{"compound": "hexagonal Zr3NiRhAuAl3", "space_group": "P-6", "method": "r2SCAN", "main component V_zz of the EFG tensor at Au [×10²¹ V/m²]": 21.4, "η of the EFG at Au": 0.00}
{"compound": "InSiSe3", "space_group": "C2/m", "system": "Cl on Se's site, site 4i at 0.31 0 0.39", "method": "HSE06", "remark": "further charges may be stable", "(+/-) transition level above the valence band [eV]": 1.17, "(+/-) transition level below the conduction band [eV]": 0.09}
{"compound": "trigonal Sr2RuZn6", "space_group": "P-3m1", "method": "r2SCAN", "universal elastic anisotropy index": 0.81}
{"compound": "rhombohedral LuBiO3", "space_group": "R3c", "system": "hole carriers", "method": "HSE06 + spin-orbit coupling", "thermoelectric power at 900 K and a carrier density of 1e+18 cm⁻³ [μV/K]": 856, "thermoelectric power at 900 K and a carrier density of 1e+19 cm⁻³ [μV/K]": 658, "thermoelectric power at 900 K and a carrier density of 1e+20 cm⁻³ [μV/K]": 459, "thermoelectric power at 900 K and a carrier density of 1e+21 cm⁻³ [μV/K]": 260}